DFT results

| Crystal | Symmetry | Case | Method | Remark | Result |
|---|---|---|---|---|---|
| AgCuO2 | I4122, #98 | - | DFT-PBEsol | - | density of states within about 0.4 eV of the Fermi level 0.512 states/eV per atom; shear modulus (Hill average) 16.99 GPa; Young's modulus (Hill average) 49.00 GPa; energy of mixing from AgO and CuO in the P42/mmc structure 5.472 meV/atom; Poisson's ratio (Hill average) 0.442 |
| Mn4GeS8 | R-3m | - | r²SCAN-L | - | density of states within about 0.4 eV of the Fermi level 0.513 states/eV per atom; spin polarisation near the Fermi level 18.90 %; largest spin moment on one atom 4.068 μB |
| AsS2Sc3 | C2/m, #12 | - | r²SCAN+SOC | - | density of states within about 0.4 eV of the Fermi level 0.448 states/eV per atom |
| C15 Co2Nb | Fd-3m, #227 | Zr incorporated on the Co sublattice, Zr doping level: 25% | DFT-r2SCAN | - | density of states within about 0.4 eV of the Fermi level 1.159 states/eV per atom |
| Al12Mo | Im-3, #204 | Nb incorporated on the Mo sublattice, substitution level 1/4 | DFT-r2SCAN | doubtful | density of states within about 0.4 eV of the Fermi level 0.342 states/eV per atom |
| SSnTe | R3m, #160 | Pb incorporated on the Sn sublattice (3-fold site), substitution level 1/8 | DFT-PBEsol | - | density of states within about 0.4 eV of the Fermi level 0.369 states/eV per atom |
| Fe8Ga | I4/mmm, #139 | neutral antisite Ga on the Fe sublattice (14-fold site), supercell of 27 atoms | DFT-HSE06 | - | density of states within about 0.4 eV of the Fermi level 0.353 states/eV per atom; spin polarisation near the Fermi level -35.14 %; net spin moment of the cell 63.82 μB; largest spin moment on one atom 3.025 μB |
| CuAl2O4 | Fd-3m | Bi substituting for Cu, 1 in 4 | DFT-PBEsol | - | density of states within about 0.4 eV of the Fermi level 0.419 states/eV per atom; spin polarisation near the Fermi level -62.07 %; net spin moment of the cell 2 μB; largest spin moment on one atom 0.546 μB |